Crystal & Symmetry & Theory & Electron density of states mass [m_e] & Effective density of conduction states at 300 K [per cm³] & Distance to the next conduction band [eV] & Hole mass [m_e] & Hole density of states mass [m_e] & Effective density of valence states at 300 K [per cm³] \\
\hline
C10H10N4OS & P-1, No. 2 & r2SCAN+rVV10 & 4.0 & 2e+20 & 0.04 & 3.1 & 3.2 & 1.4e+20 \\
KHClF & Ima2, No. 46 & DFT (r2SCAN) & 0.50 & 8.8e+18 & 2.20 & 3.8 & 8.1 & 5.8e+20 \\